Calculated properties

half-Heusler ScPdBi by r²SCAN -> volume 22.6 Å³/atom